GGA-PBEsol gives 211 MAX phase Zr₂CAl a formation energy of -0.72 eV/atom.
r²SCAN gives scandium aluminate (R3c) (remark: doubtful: it includes the strain energy of another functional's geometry) a formation energy of -3.52 eV/atom.